Simulation summary

gas-phase reaction Ca(dmp)2 → Ca(dmp) + dmp, dmp: 3-dimethylaminopropyl / PBE0-D3(BJ) / Ca-C bond distance to the departing ligand in the reactant complex 2.462 Å / Ca-N bond distance to the departing ligand in the reactant complex 2.492 Å / total Wiberg-Mayer bond order to the dissociating ligand 0.44 / Bader charge of the leaving ligand in the reactant -0.77 e / electronic dissociation energy to unrelaxed fragments 325 kJ/mol